Computed values

LaLuAg<sub>2</sub>O<sub>2</sub> (Imma, orthorhombic) by MS1 -> N(E) within ~0.4 eV of E<sub>F</sub> 0.235 states/eV per atom